Simulation summary

PBE+D3(BJ) run on trigonal ZrSSe in P3m1, No. 156 finished: Hill-averaged shear modulus GH = 26.73 GPa, Young's modulus E in the Hill approximation = 64.94 GPa, C11 = 123.9 GPa, C12 = 25.18 GPa, C13 = 9.36 GPa
PET-MAD-S 1.6 (machine-learned potential) run on rhombohedral Sn2CGe in R3m, No. 160 finished: Hill-averaged shear modulus GH = 37.25 GPa, Young's modulus E in the Hill approximation = 95.36 GPa, C11 = 120.8 GPa, C12 = 39.94 GPa, C13 = 43.41 GPa, C33 = 161.8 GPa